| formula | system | method | remark | result |
|---|---|---|---|---|
| *RuO4 → *RuO3 + *O on Ru(0001) predosed with silicon to 11.8 atoms nm⁻² | 1.02 nm² cell | harmonic transition-state theory on r2SCAN+rVV10//rev-vdW-DF2 | the same calculation in rev-vdW-DF2 missed its lab check on clean surfaces' barriers; it may split as it lands; the layer has a lower arrangement that the search missed; the barrier may be too high, as the path starts above the reactants' lowest state; the saddle has no imaginary mode on a rigid slab; the surface itself rearranges; the layer rearranges into a lower form than its reference; may be too fast, as any rise to the separated fragments isn't counted | log10 of the forward rate coefficient in s⁻¹ at 200 °C 10.4; log10 of the forward rate coefficient in s⁻¹ at 300 °C 10.9; log10 of the forward rate coefficient in s⁻¹ at 400 °C 11.2 |
| breakdown of Mo(CO)3 already adsorbed on molybdenum (110) into Mo(CO)2* and CO* | - | harmonic transition-state theory on r2SCAN+rVV10//rev-vdW-DF2 | the same calculation in rev-vdW-DF2 missed its lab check on barriers | log10 of the forward rate coefficient in s⁻¹ at 200 °C 8.4; log10 of the forward rate coefficient in s⁻¹ at 300 °C 9.3; log10 of the forward rate coefficient in s⁻¹ at 400 °C 9.9; base-10 logarithm of the per-site reverse rate constant in s⁻¹ at 300 °C and unit coverages 12.2 |